crystal	theory	log10 of the compensating charge density in cm⁻³
Ge:Ga (N_Ga = 10^20.05 cm⁻³, T_growth = 900 °C)	VASP (PBEsol with hybrid band edges)	13.4